Relaxed structures from a DFT study of Al on Ga's site at the As core of the 90° Shockley partial in GaAs (F-43m)

They can include metastable forms and reference structures, such as a clean host or a free molecule. Learned potentials proposed many of the starting structures, and made any amorphous part.

The defect in the dipole's cell (AlAs288Ga287, charge -2), relaxed in r2SCAN:
576
Lattice="19.6274 -19.6999 0.0151 21.968 19.6999 -0.0305 0 0 16.0337" pbc="T T T"
As 20.43 -16.832 0.029
Ga 22.718 -16.005 0.023
As 15.674 -13.544 0.027
As 22.618 -13.548 0.015
Ga 17.992 -12.72 0.025
As 10.982 -10.262 0.03
As 17.965 -10.256 0.015
Ga 13.313 -9.421 0.008
Ga 20.283 -9.439 0.009
As 20.318 -6.979 0.005
Ga 22.635 -6.155 -0.002
Ga 29.464 -6.248 0.002
Ga 8.597 -6.119 0.024
Ga 15.701 -6.141 0.004
As 8.506 -3.661 0.026
As 36.184 -3.733 0.031
Ga 3.812 -2.869 0.026
Ga 18.188 -2.868 -0.002
As 18.532 -0.423 -0.004
As 38.161 -0.429 0.011
Ga 1.12 0.41 0.04
As 35.428 2.81 0.031
As 21.144 2.871 -0.01
Ga 23.48 3.702 -0.014
Ga 37.733 3.689 0.014
Ga 16.644 3.757 -0.005
As 30.605 6.096 0.023
As 16.712 6.192 -0.001
As 23.587 6.159 -0.007
Ga 32.947 6.943 0.018
Ga 19.005 7.001 -0.007
Ga 25.92 6.969 -0.003
As 19.021 9.447 -0.001
As 25.95 9.432 -0.001
Ga 14.427 10.227 0.015
Ga 21.32 10.269 -0.007
Ga 28.277 10.255 0.011
As 14.391 12.661 0.05
As 21.279 12.722 -0.004
As 28.249 12.721 0
Ga 16.662 13.525 0.005
Ga 23.582 13.543 -0.006
As 23.476 15.996 -0.009
Ga 18.819 16.818 0.002
Ga 31.739 -2.999 0.104
As 3.462 -0.418 0.091
Ga 35.8 0.331 0.085
Ga 7.915 0.396 0.065
Ga 30.598 3.604 0.06
Ga 13.888 0.623 0.269
As 32.222 -0.687 0.426
Ga 11.646 0.612 1.306
Ga 12.177 -6.052 1.949
As 12.24 -3.569 1.857
As 28.745 -0.484 1.936
Ga 24.328 0.418 1.926
As 10.973 2.934 1.897
Ga 8.706 7.014 1.944
As 16.976 -16.828 2.039
Ga 19.274 -15.996 2.034
As 19.168 -13.54 2.024
As 26.048 -13.508 1.991
Ga 14.465 -12.757 2.033
Ga 21.471 -12.722 2.017
As 14.465 -10.269 2.019
As 21.435 -10.265 2.011
As 28.308 -10.256 1.982
Ga 30.619 -9.494 1.993
Ga 9.819 -9.395 2.036
Ga 16.797 -9.437 2.022
Ga 23.735 -9.438 2.006
As 30.609 -7.072 1.991
As 16.837 -6.967 2.022
As 23.759 -6.987 2.002
As 9.829 -6.9 2.023
Ga 19.173 -6.153 2.012
Ga 26.063 -6.18 1.992
As 5.028 -3.672 2.038
As 19.301 -3.693 2.014
As 26.15 -3.727 1.989
Ga 21.639 -2.859 1.995
Ga 28.454 -2.937 1.982
Ga 14.682 -2.808 1.98
Ga 35.088 -2.829 2.043
As 21.966 -0.411 1.981
Ga 17.498 0.414 2.026
Ga 39.293 0.413 2.003
As 4.241 2.869 2.011
As 17.718 2.872 1.999
As 24.642 2.867 1.979
Al 34.165 3.525 2.043
Ga 20.022 3.702 1.997
Ga 27.022 3.655 1.984
Ga 6.494 3.752 1.967
Ga 13.215 3.825 1.967
As 34.105 6.043 2.014
As 27.094 6.13 1.994
As 13.273 6.243 1.996
As 20.129 6.159 1.997
Ga 29.445 6.933 2.035
Ga 15.576 6.997 2.003
Ga 22.44 6.988 1.997
As 15.579 9.431 2.013
As 22.473 9.446 1.999
As 29.465 9.425 2.015
Ga 17.867 10.261 2.002
Ga 24.789 10.27 2.001
As 17.824 12.706 2.002
As 24.762 12.731 2.002
Ga 20.111 13.534 2
Ga 27.08 13.567 2.007
As 20.002 15.981 1.995
Ga 22.282 16.814 1.993
As 21.984 19.271 2
Ga 32.883 -6.227 2.082
As 32.852 -3.804 2.128
Ga 7.347 -2.793 2.072
As 15.209 -0.398 2.058
As 34.645 -0.44 2.079
Ga 4.658 0.421 2.079
As 31.723 2.726 2.092
As 7.042 -0.339 2.211
Ga 31.055 0.32 2.266
As 11.757 -0.361 3.635
Ga 11.191 -2.75 3.917
Ga 27.642 0.386 3.901
Ga 35.962 0.381 3.911
Ga 9.861 3.804 3.927
As 9.85 6.235 3.94
As 20.439 -16.828 4.038
Ga 22.729 -16 4.034
As 15.689 -13.539 4.032
As 22.62 -13.547 4.022
Ga 18.003 -12.716 4.027
Ga 24.91 -12.723 4.01
As 10.981 -10.268 4.034
As 17.973 -10.257 4.021
As 24.866 -10.276 4.006
Ga 27.162 -9.474 3.991
Ga 13.303 -9.392 4.013
Ga 20.289 -9.44 4.015
As 20.323 -6.983 4.011
As 27.159 -7.043 3.994
As 13.322 -6.901 3.989
Ga 29.468 -6.318 3.99
Ga 22.636 -6.154 4.004
Ga 15.677 -6.11 4.024
Ga 8.674 -6.004 4.034
As 29.471 -3.908 3.97
As 22.752 -3.7 3.999
As 36.237 -3.738 4.014
As 15.774 -3.643 4.03
As 8.701 -3.495 4.039
Ga 3.786 -2.879 4.031
Ga 25.068 -2.879 3.99
Ga 18.156 -2.848 4.014
As 3.458 -0.423 4.032
As 25.336 -0.428 3.973
As 38.286 -0.429 4.046
Ga 1.139 0.416 4.02
Ga 14.055 0.398 4.045
Ga 20.862 0.422 4.014
As 28.155 2.814 4.01
As 35.457 2.831 4.034
As 14.287 2.872 3.954
As 21.156 2.874 3.996
As 7.578 2.998 3.996
Ga 16.582 3.689 3.996
Ga 23.492 3.7 3.986
Ga 37.756 3.7 4.012
As 16.683 6.144 4.003
As 23.599 6.164 3.994
Ga 32.947 6.934 4.012
Ga 12.14 7.026 3.998
Ga 18.982 6.971 3.999
Ga 25.932 6.983 3.994
As 19.009 9.423 4.001
As 12.133 9.451 4
As 25.972 9.455 4
Ga 14.438 10.226 4.02
Ga 21.308 10.255 4.004
Ga 28.304 10.297 4.01
As 14.418 12.654 4.042
As 21.27 12.708 4.004
As 28.307 12.783 4.005
Ga 16.687 13.521 4.013
Ga 23.571 13.532 4.004
As 23.458 15.986 4.001
Ga 18.871 16.817 4.012
Ga 31.698 -3.033 4.148
As 18.514 -0.405 4.071
Ga 30.593 3.57 4.091
As 30.605 6.073 4.058
Ga 8.076 0.609 4.297
As 31.227 -0.631 4.63
Ga 10.314 0.601 5.332
As 28.908 -0.607 5.733
As 34.89 -0.452 5.934
As 10.945 2.925 5.908
Ga 19.28 -15.995 6.047
As 19.169 -13.537 6.036
As 26.047 -13.503 6.028
Ga 14.51 -12.706 6.03
Ga 21.474 -12.721 6.029
As 21.434 -10.264 6.021
As 28.312 -10.256 5.995
As 14.485 -10.235 6.015
Ga 30.614 -9.47 6.018
Ga 9.819 -9.397 6.035
Ga 16.814 -9.425 6.022
Ga 23.736 -9.439 6.009
As 16.85 -6.964 6.014
As 23.758 -6.99 6.008
As 30.61 -7.042 6.017
As 9.827 -6.904 6.035
Ga 19.182 -6.152 6.013
Ga 26.065 -6.193 5.999
Ga 12.173 -6.053 6.013
As 5.002 -3.701 6.027
As 19.308 -3.697 6.006
As 26.141 -3.748 5.995
As 12.227 -3.565 6.009
Ga 28.446 -3 5.952
Ga 21.643 -2.864 6.003
Ga 35.103 -2.914 6.011
Ga 7.307 -2.813 6.023
As 21.968 -0.417 6.009
Ga 24.284 0.436 5.985
Ga 39.373 0.429 6.028
As 4.236 2.875 6.027
As 17.696 2.868 6.006
As 24.623 2.881 5.997
Ga 13.235 3.718 5.968
Ga 20.015 3.692 5.997
Ga 26.988 3.693 5.984
Ga 34.268 3.682 6.036
Ga 6.5 3.755 6.026
As 34.158 6.15 6.023
As 13.26 6.167 5.985
As 20.123 6.152 6.003
As 27.081 6.156 6.004
Ga 8.712 7.006 5.961
Ga 15.556 6.971 6.007
Ga 22.437 6.977 5.999
Ga 29.432 6.959 6.031
As 15.574 9.413 6.02
As 22.469 9.435 6.006
As 29.46 9.442 6.019
Ga 17.868 10.237 6.007
Ga 24.786 10.255 6.005
As 17.837 12.681 6.006
As 24.752 12.714 6.006
Ga 20.121 13.528 6.015
Ga 27.067 13.545 6.004
As 20.022 15.978 6.016
Ga 22.302 16.82 6.018
As 22.067 19.285 6.035
As 16.981 -16.823 6.053
Ga 32.907 -6.263 6.063
As 32.881 -3.833 6.11
Ga 14.637 -2.779 6.057
As 6.758 -0.402 6.103
Ga 4.478 0.411 6.073
Ga 17.32 0.423 6.068
As 31.933 2.806 6.113
As 14.928 -0.329 6.197
Ga 32.628 0.416 6.338
As 10.204 -0.387 7.641
Ga 27.878 0.406 7.838
Ga 10.815 -2.775 7.918
As 25.479 -0.42 7.92
Ga 35.941 0.374 7.938
Ga 9.875 3.772 7.928
Ga 22.73 -15.996 8.045
As 15.681 -13.534 8.042
As 22.629 -13.538 8.033
Ga 18.001 -12.713 8.04
Ga 24.909 -12.677 8.02
As 10.98 -10.253 8.045
As 17.969 -10.251 8.032
As 24.881 -10.234 8.015
Ga 13.313 -9.418 8.022
Ga 20.287 -9.435 8.025
Ga 27.185 -9.432 7.999
As 20.321 -6.976 8.022
As 27.204 -6.987 8.004
As 13.352 -6.943 7.996
Ga 22.638 -6.152 8.013
Ga 29.511 -6.193 8.015
Ga 8.596 -6.117 8.041
Ga 15.699 -6.139 8.02
As 36.23 -3.784 8.01
As 8.505 -3.66 8.043
As 15.826 -3.683 8.013
As 22.759 -3.693 8.007
As 29.567 -3.74 7.997
Ga 18.184 -2.866 8.014
Ga 25.08 -2.861 7.989
As 18.527 -0.422 8.014
As 38.252 -0.433 8.014
Ga 20.846 0.425 7.996
As 28.191 2.848 7.961
As 35.453 2.82 8.04
As 7.633 2.878 8.006
As 21.142 2.874 8.007
As 14.363 3.002 8.005
Ga 23.477 3.706 8
Ga 37.762 3.704 8.03
Ga 16.644 3.757 8.011
As 30.607 6.096 8.031
As 9.844 6.206 7.96
As 16.712 6.192 8.013
As 23.584 6.162 8.009
Ga 12.141 6.985 7.986
Ga 19.005 7 8.01
Ga 25.918 6.971 8.012
Ga 32.943 6.954 8.021
As 12.135 9.415 7.992
As 19.022 9.446 8.016
As 25.949 9.434 8.015
Ga 14.432 10.215 8.026
Ga 21.322 10.264 8.014
Ga 28.276 10.257 8.024
As 21.284 12.716 8.02
As 28.248 12.723 8.016
Ga 16.69 13.479 8.008
Ga 23.587 13.539 8.017
As 23.483 15.992 8.021
Ga 18.855 16.801 8.016
As 20.444 -16.826 8.056
Ga 3.818 -2.871 8.052
As 3.49 -0.418 8.131
Ga 1.163 0.418 8.097
Ga 7.914 0.397 8.084
Ga 30.607 3.603 8.061
As 14.406 12.65 8.057
Ga 31.885 -3.01 8.171
Ga 13.888 0.621 8.286
As 32.448 -0.621 8.645
Ga 11.646 0.611 9.323
As 34.696 -0.606 9.802
As 12.24 -3.568 9.874
As 28.756 -0.469 9.907
Ga 24.32 0.423 9.938
As 10.973 2.932 9.914
As 19.17 -13.535 10.042
As 26.049 -13.506 10.009
Ga 14.469 -12.751 10.045
Ga 21.475 -12.717 10.034
As 14.464 -10.265 10.035
As 21.438 -10.261 10.027
As 28.306 -10.258 9.999
Ga 30.616 -9.505 10.007
Ga 16.798 -9.436 10.037
Ga 23.74 -9.433 10.022
As 30.604 -7.081 10.007
As 16.836 -6.966 10.038
As 23.766 -6.981 10.015
As 9.829 -6.898 10.04
Ga 19.172 -6.153 10.027
Ga 26.072 -6.171 10.004
Ga 12.177 -6.05 9.966
As 19.299 -3.692 10.029
As 26.162 -3.716 9.994
Ga 35.105 -3.021 10.028
Ga 21.636 -2.858 10.007
Ga 28.469 -2.926 9.994
Ga 14.682 -2.807 9.997
As 21.962 -0.409 9.995
Ga 17.498 0.415 10.045
Ga 39.276 0.423 10.04
As 4.246 2.869 10.034
As 17.718 2.873 10.016
As 24.639 2.87 9.992
Ga 34.154 3.56 10.031
Ga 20.021 3.704 10.015
Ga 27.02 3.657 9.997
Ga 6.497 3.753 9.986
Ga 13.215 3.823 9.983
As 27.093 6.132 10.008
As 34.101 6.068 10.02
As 13.273 6.24 10.011
As 20.128 6.16 10.016
Ga 29.442 6.94 10.042
Ga 8.706 7.012 9.96
Ga 15.577 6.991 10.018
Ga 22.44 6.987 10.016
As 15.581 9.424 10.029
As 22.473 9.444 10.021
As 29.464 9.429 10.027
Ga 17.869 10.253 10.024
Ga 24.79 10.268 10.021
As 17.826 12.699 10.03
As 24.764 12.728 10.024
Ga 20.113 13.528 10.023
Ga 27.082 13.564 10.027
As 20.002 15.978 10.026
Ga 22.283 16.815 10.021
As 21.97 19.272 10.035
As 16.985 -16.821 10.058
Ga 19.287 -15.99 10.056
Ga 9.818 -9.391 10.052
Ga 32.893 -6.303 10.104
As 5.032 -3.675 10.062
Ga 7.35 -2.795 10.094
As 15.21 -0.398 10.076
Ga 4.672 0.422 10.114
As 31.704 2.761 10.116
As 32.856 -3.881 10.196
As 7.051 -0.34 10.236
Ga 31.026 0.368 10.347
As 11.758 -0.361 11.653
Ga 11.193 -2.75 11.935
Ga 27.656 0.38 11.907
Ga 9.863 3.801 11.944
As 15.672 -13.549 12.047
As 22.618 -13.548 12.04
Ga 17.993 -12.725 12.044
Ga 24.908 -12.725 12.028
As 10.981 -10.265 12.049
As 17.967 -10.263 12.036
As 24.862 -10.279 12.023
Ga 27.158 -9.479 12.009
Ga 13.303 -9.391 12.031
Ga 20.285 -9.444 12.03
As 20.321 -6.986 12.025
As 27.152 -7.047 12.009
As 13.322 -6.9 12.006
Ga 29.462 -6.331 12.009
Ga 22.634 -6.156 12.016
Ga 15.678 -6.11 12.041
As 29.452 -3.92 11.984
As 22.75 -3.7 12.007
As 15.775 -3.642 12.048
Ga 25.065 -2.877 11.994
Ga 18.157 -2.848 12.031
As 25.342 -0.425 11.975
As 38.072 -0.431 11.979
Ga 20.866 0.421 12.033
Ga 35.675 0.395 11.998
As 28.152 2.815 12.023
As 35.41 2.849 12.029
As 14.288 2.873 11.972
As 21.157 2.873 12.014
As 7.58 2.995 12.014
Ga 16.583 3.689 12.014
Ga 23.494 3.698 12.004
Ga 37.745 3.688 12.02
As 16.682 6.144 12.022
As 9.849 6.231 11.956
As 23.6 6.161 12.013
Ga 32.943 6.938 12.033
Ga 12.139 7.019 12.013
Ga 18.981 6.972 12.021
Ga 25.934 6.98 12.013
As 12.129 9.443 12.015
As 19.006 9.426 12.027
As 25.974 9.451 12.018
Ga 14.439 10.201 12.041
Ga 21.307 10.255 12.024
Ga 28.305 10.294 12.027
As 21.267 12.709 12.029
As 28.31 12.78 12.023
Ga 16.676 13.506 12.041
Ga 23.57 13.531 12.024
As 23.456 15.985 12.025
Ga 18.833 16.817 12.023
As 20.441 -16.829 12.059
Ga 22.731 -16 12.053
Ga 8.676 -6.005 12.053
As 36.208 -3.747 12.074
As 8.704 -3.497 12.058
Ga 3.785 -2.88 12.052
As 3.447 -0.424 12.055
As 18.517 -0.404 12.089
Ga 1.121 0.413 12.05
Ga 14.055 0.398 12.063
Ga 30.574 3.61 12.114
As 30.595 6.098 12.071
As 14.416 12.623 12.075
Ga 31.673 -3.049 12.188
Ga 8.084 0.608 12.319
As 31.144 -0.645 12.608
Ga 10.319 0.602 13.352
As 28.869 -0.638 13.758
As 10.948 2.926 13.926
As 26.044 -13.508 14.045
Ga 21.462 -12.73 14.045
As 21.425 -10.273 14.038
As 28.305 -10.266 14.012
As 14.482 -10.24 14.032
Ga 30.607 -9.484 14.033
Ga 16.812 -9.428 14.039
Ga 23.726 -9.449 14.025
As 30.592 -7.062 14.037
As 16.85 -6.967 14.03
As 23.745 -6.999 14.023
Ga 19.183 -6.154 14.029
Ga 26.05 -6.206 14.015
Ga 12.175 -6.054 14.031
As 26.109 -3.76 14.004
As 5.004 -3.704 14.044
As 19.311 -3.698 14.022
As 12.229 -3.566 14.027
Ga 28.411 -3.037 13.972
Ga 21.648 -2.866 14.018
Ga 7.309 -2.814 14.04
As 21.981 -0.419 14.025
As 34.714 -0.446 14.042
Ga 24.303 0.428 14.004
Ga 39.214 0.408 14.016
As 4.237 2.873 14.044
As 17.697 2.868 14.024
As 24.625 2.876 14.016
Ga 13.237 3.72 13.986
Ga 20.016 3.69 14.016
Ga 26.989 3.685 14.007
Ga 6.5 3.752 14.043
As 34.152 6.143 14.038
As 13.26 6.168 14.003
As 20.124 6.15 14.021
As 27.083 6.151 14.024
Ga 8.709 6.999 13.977
Ga 15.557 6.97 14.028
Ga 22.439 6.975 14.017
As 15.572 9.41 14.047
As 22.47 9.433 14.023
As 29.46 9.443 14.039
Ga 17.861 10.247 14.031
Ga 24.787 10.253 14.023
As 17.821 12.695 14.042
As 24.753 12.712 14.023
Ga 20.105 13.539 14.03
Ga 27.068 13.542 14.021
As 19.994 15.994 14.032
Ga 22.277 16.826 14.027
As 21.96 19.284 14.018
As 16.952 -16.83 14.062
Ga 19.262 -16.006 14.058
As 19.155 -13.548 14.052
Ga 14.503 -12.712 14.052
Ga 9.821 -9.401 14.055
As 9.829 -6.906 14.054
Ga 32.887 -6.281 14.082
As 32.833 -3.864 14.139
Ga 35.033 -2.898 14.065
Ga 14.639 -2.779 14.075
As 6.759 -0.404 14.119
Ga 4.479 0.409 14.086
Ga 17.323 0.422 14.086
As 31.889 2.839 14.117
Ga 34.232 3.671 14.072
Ga 29.43 6.963 14.058
As 14.929 -0.329 14.215
Ga 32.385 0.428 14.37
As 10.205 -0.388 15.659
Ga 10.816 -2.776 15.935
As 25.494 -0.427 15.946
Ga 27.899 0.392 15.885
Ga 9.876 3.773 15.945
Ga 24.898 -12.692 16.036
As 24.863 -10.253 16.032
Ga 27.164 -9.46 16.015
As 27.166 -7.025 16.022
As 13.353 -6.946 16.014
As 29.478 -3.824 16.011
As 15.829 -3.684 16.03
As 22.756 -3.696 16.026
Ga 25.079 -2.868 16.014
Ga 20.854 0.421 16.012
As 28.191 2.84 15.985
As 7.634 2.878 16.023
As 14.363 3.004 16.023
As 9.843 6.207 15.977
Ga 12.14 6.988 16.004
As 12.133 9.417 16.011
